Calculated properties

## bare Ru(0001) surface, reaction Ru(PhEt)(Et-chd) → Ru(PhEt)* + Et-chd* (Ru(PhEt)(Et-chd) = (1-ethyl-1,4-cyclohexadiene)(ethylbenzene)ruthenium) at a full inhibitor layer of ethanol (bound by EtOH → C2H5O* + ½ H2; 5.7 per nm²), less one molecule per cell,, slab cell with a surface area of 1.57 nm²
rev-vdW-DF2//r2SCAN+rVV10 results
remark: not checked against measurements; the inhibitors move aside, over an unknown barrier
reaction energy (from the separated reactants to the adsorbed products): 0.98 eV

## SiH₃Cl* → SiH₃* + Cl* on Mo(110)
r2SCAN+rVV10//rev-vdW-DF2 results
remark: not checked against measurements
reaction energy (each species adsorbed separately): -1.03 eV